Calculated properties

1. (101) face of alpha-cristobalite (SiO2) bearing 4.9 silicon-bonded CH3 groups per square nanometer, surface C atom (bonded to 3 H, and to Cl of the adsorbate; 1.5 Å above the adsorbate-free surface's top heavy atom) beside reacted Cl2 (split into CH3Cl (with CH3 from the slab, with no bond to the surface) and Cl (on Si)), surface coverage 0.61 nm⁻²: HSE06 ΔSCF on r2SCAN+rVV10 geometries (remark: its lab check passed, but had no case like this; other products may be lower) C 1s binding energy (referenced to the vacuum level of the adsorbate-free surface, calibrated to one measured line) 291.20 eV